r2SCAN+D3(BJ)-ATM+SOC gives cubic MgCdGe (F-43m, No. 216) (+1.5% uniaxial deformation along [111]) an energy difference ΔE with respect to the unstrained lattice of 1.475 meV/atom and a uniaxial stress (tension positive) of 1.457 GPa.

MACE-MPA-0 (machine-learned potential) gives monoclinic B5N3As2 (Cm, No. 8) (-2% (001) biaxial strain) (remark: doubtful: it relaxed to a cell whose proportions differ from the given one's by over 8%) an energy difference ΔE with respect to the unstrained lattice of 6.798 meV/atom and a mean in-plane stress σ_∥ (positive = tensile) of -6.119 GPa.

SevenNet-l3i5 (machine-learned potential) gives tetragonal Ce2CuRuSi2 (P-4m2, No. 115) (+0.75% (001) biaxial strain) an energy difference ΔE with respect to the unstrained lattice of 0.950 meV/atom and a mean in-plane stress σ_∥ (positive = tensile) of 1.048 GPa.

r2SCAN gives trigonal Pb6SSe4Te (P3m1, No. 156) (+2.4% equibiaxial strain in (0001), other strain components zero) an energy difference ΔE with respect to the unstrained lattice of 11.33 meV/atom and a mean in-plane stress σ_∥ (positive = tensile) of 2.456 GPa.

PBEsol gives WMoO6 (R3m) (-1.5% biaxial strain in the (0001) plane) an energy difference ΔE with respect to the unstrained lattice of 4.759 meV/atom and a mean in-plane stress σ_∥ (positive = tensile) of -3.579 GPa.

r2SCAN+D3(BJ) predicts that orthorhombic HfTe5 (Cmcm, No. 63) (+3% uniaxial deformation along [001]) has an energy difference ΔE with respect to the unstrained lattice of 5.050 meV/atom and a uniaxial stress (tension positive) of 1.741 GPa.

rVV10 predicts that tetragonal FeCoPd6 (P4/mmm, No. 123) (-0.75% (001) biaxial strain) has an energy difference ΔE with respect to the unstrained lattice of 0.989 meV/atom and a mean in-plane stress σ_∥ (positive = tensile) of -1.284 GPa.

PBEsol gives rhombohedral PbTaNbV2O11 (R3m, No. 160) (-1% (0001) biaxial strain) an energy difference ΔE with respect to the unstrained lattice of 2.033 meV/atom and a mean in-plane stress σ_∥ (positive = tensile) of -1.948 GPa.

r2SCAN+rVV10 gives ZrPt4S7Se3 (P3m1) (+1.6% biaxial strain in the (0001) plane) an energy difference ΔE with respect to the unstrained lattice of 6.312 meV/atom, a mean in-plane stress σ_∥ (positive = tensile) of 3.143 GPa and a DOS near E_F (about ±0.4 eV) of 0.104 states/eV per atom.

LDA gives rhombohedral RuCo3GeSi3 (R3, No. 146) (-3% equibiaxial strain in (0001), other strain components zero) (remark: doubtful) an energy difference ΔE with respect to the unstrained lattice of 36.99 meV/atom and a mean in-plane stress σ_∥ (positive = tensile) of -18.53 GPa.

PBEsol predicts that weberite-type Ag2Te2O7 (-0.75% (001) biaxial strain) has an energy difference ΔE with respect to the unstrained lattice of 0.999 meV/atom and a mean in-plane stress σ_∥ (positive = tensile) of -1.528 GPa.

Stillinger-Weber (force field) predicts that tetragonal ordered Hg0.4Zn0.6Te (I-4m2, No. 119) (+1.5% (001) biaxial strain) has an energy difference ΔE with respect to the unstrained lattice of 2.756 meV/atom and a mean in-plane stress σ_∥ (positive = tensile) of 0.971 GPa.

MACE-MPA-0 (machine-learned potential) predicts that monoclinic SrTi3O7 (P21/m, No. 11) (-2% uniaxial deformation along [100]) has an energy difference ΔE with respect to the unstrained lattice of 1.754 meV/atom and a uniaxial stress (tension positive) of -2.304 GPa.

r2SCAN predicts that hexagonal Ba5As3 (P63/mcm, No. 193) (+4.5% (0001) biaxial strain) (remark: doubtful) has an energy difference ΔE with respect to the unstrained lattice of 31.99 meV/atom.

PBEsol gives orthorhombic Y3GaO6 (Cmc21, No. 36) (+1.6% uniaxial deformation along [100]) an energy difference ΔE with respect to the unstrained lattice of 2.140 meV/atom and a uniaxial stress (tension positive) of 3.474 GPa.

MEAM (force field) gives tetragonal Fe4CoNi15 (P4/mmm, No. 123) (-3% uniaxial deformation along [110]) an energy difference ΔE with respect to the unstrained lattice of 8.962 meV/atom and a uniaxial stress (tension positive) of -8.986 GPa.

r2SCAN predicts that monoclinic In4NP2As (Pm, No. 6) (-1% (100) biaxial strain) has an energy difference ΔE with respect to the unstrained lattice of 2.459 meV/atom and a mean in-plane stress σ_∥ (positive = tensile) of -1.591 GPa.

MEAM (force field) predicts that tetragonal Fe3Pd5 (P4/mmm, No. 123) (-0.8% uniaxial deformation along [100]) has an energy difference ΔE with respect to the unstrained lattice of 0.529 meV/atom and a uniaxial stress (tension positive) of -1.558 GPa.

PET-MAD-S 1.6 (machine-learned potential) gives rutile TaO2 (P42/mnm) (+2.25% uniaxial strain along [100]) an energy difference ΔE with respect to the unstrained lattice of 2.867 meV/atom and a uniaxial stress (tension positive) of 3.463 GPa.

MACE-MPA-0+D3(BJ) (machine-learned potential) predicts that tetragonal Sr2Sc2O5 (P4/mmm, No. 123) (-2.25% (100) biaxial strain) has an energy difference ΔE with respect to the unstrained lattice of 4.709 meV/atom and a mean in-plane stress σ_∥ (positive = tensile) of -2.794 GPa.

PET-OMAD-S (machine-learned potential) predicts that tetragonal Zr4N5 (I4/m, No. 87) (+1.6% (001) biaxial strain) has an energy difference ΔE with respect to the unstrained lattice of 5.129 meV/atom and a mean in-plane stress σ_∥ (positive = tensile) of 3.577 GPa.

MACE-MPA-0 (machine-learned potential) gives tetragonal Co2PdFe4 (I4mm, No. 107) (+1.6% (110) biaxial strain) an energy difference ΔE with respect to the unstrained lattice of 6.354 meV/atom and a mean in-plane stress σ_∥ (positive = tensile) of 4.984 GPa.

CHGNet 0.3.0 (machine-learned potential) predicts that orthorhombic TiHf2VO8 (C222, No. 21) (-1% (100) biaxial strain) has an energy difference ΔE with respect to the unstrained lattice of 1.211 meV/atom and a mean in-plane stress σ_∥ (positive = tensile) of -1.448 GPa.

MACE-MPA-0 (machine-learned potential) gives tetragonal TaNbMn2Ni4 (P4/mmm, No. 123) (-1% uniaxial deformation along [001]) an energy difference ΔE with respect to the unstrained lattice of 0.581 meV/atom and a uniaxial stress (tension positive) of -1.476 GPa.